DFT results

| Compound | Symmetry | System | Method | Result |
|---|---|---|---|---|
| SrCuMnGe2 | I-4m2 | uniaxially strained by +1% along [001] | HSEsol | near-Fermi-level density of states (DOS, window half-width ≈ 0.2 eV) 0.212 states/eV per atom; spin polarization ratio near the Fermi energy 31.29 %; maximum site-projected spin moment 4.184 Bohr magnetons |
| A15 Cr3Rh | Pm-3n | -0.5% (001) biaxial strain | r²SCAN-L | near-Fermi-level density of states (DOS, window half-width ≈ 0.2 eV) 1.636 states/eV per atom; E(ε) − E(0) 0.927 meV atom⁻¹; mean in-plane stress σ∥ (positive = tensile) -2.459 GPa |
| Co2AgPd | P2_1/m | in the Co2NiPd lattice | HSE06 | near-Fermi-level density of states (DOS, window half-width ≈ 0.2 eV) 0.289 states/eV per atom; spin polarization ratio near the Fermi energy -33.22 %; maximum site-projected spin moment 2.148 Bohr magnetons |
| HfTaNb | P3m1 | - | HSE06 | near-Fermi-level density of states (DOS, window half-width ≈ 0.2 eV) 0.900 states/eV per atom; average band velocity magnitude at EF 4.301 10⁵ m/s |
| LaCoGeN | P4/nmm | - | vdW-DF3-opt2 | near-Fermi-level density of states (DOS, window half-width ≈ 0.2 eV) 0.500 states/eV per atom |
| Co2Ag2Cu3 | R3m | P = 9 GPa | r2SCAN | near-Fermi-level density of states (DOS, window half-width ≈ 0.2 eV) 0.443 states/eV per atom; spin polarization ratio near the Fermi energy -39.84 %; maximum site-projected spin moment 1.944 Bohr magnetons |
| copper cadmium tin selenide (Cu2CdSnSe4) | Pmm2 | - | PBEsol | near-Fermi-level density of states (DOS, window half-width ≈ 0.2 eV) 0.097 states/eV per atom |
| HfTiW2Si2 | Amm2 | - | PBEsol | near-Fermi-level density of states (DOS, window half-width ≈ 0.2 eV) 0.569 states/eV per atom |
| V3GaC | Cmcm | - | rSCAN | near-Fermi-level density of states (DOS, window half-width ≈ 0.2 eV) 0.574 states/eV per atom |
| FeCo3Ni4 | Immm | under biaxial strain of +1.6% in the (100) plane, other dimensions fixed | PBEsol | near-Fermi-level density of states (DOS, window half-width ≈ 0.2 eV) 1.123 states/eV per atom; spin polarization ratio near the Fermi energy -70.40 %; maximum site-projected spin moment 2.605 Bohr magnetons; E(ε) − E(0) 7.570 meV atom⁻¹; mean in-plane stress σ∥ (positive = tensile) 7.223 GPa |
| LaGa2 | P6/mmm | -3.6% (11-20) biaxial strain | AM05 | near-Fermi-level density of states (DOS, window half-width ≈ 0.2 eV) 0.618 states/eV per atom; average band velocity magnitude at EF 4.316 10⁵ m/s; E(ε) − E(0) 32.12 meV atom⁻¹; mean in-plane stress σ∥ (positive = tensile) -6.408 GPa |
| PtNi2CuAl4 | P4mm | - | vdW-DF-cx | near-Fermi-level density of states (DOS, window half-width ≈ 0.2 eV) 0.321 states/eV per atom |
| Ti3Co7 | C2/m | P = 10 GPa | LDA (VWN) | near-Fermi-level density of states (DOS, window half-width ≈ 0.2 eV) 1.073 states/eV per atom |
| Pt2MnGa | Fm-3m | on the lattice of Ni2MnGa | r2SCAN | near-Fermi-level density of states (DOS, window half-width ≈ 0.2 eV) 0.421 states/eV per atom; average band velocity magnitude at EF 6.802 10⁵ m/s; spin polarization ratio near the Fermi energy -21.76 %; maximum site-projected spin moment 3.701 Bohr magnetons |
| Ba2HfNbO6 | Fm-3m | +3% biaxial strain in the (111) plane | PBEsol | near-Fermi-level density of states (DOS, window half-width ≈ 0.2 eV) 0.234 states/eV per atom; E(ε) − E(0) 22.50 meV atom⁻¹; mean in-plane stress σ∥ (positive = tensile) 8.651 GPa |
| V3MoCo3Al | P-6m2 | - | PBEsol | near-Fermi-level density of states (DOS, window half-width ≈ 0.2 eV) 1.091 states/eV per atom |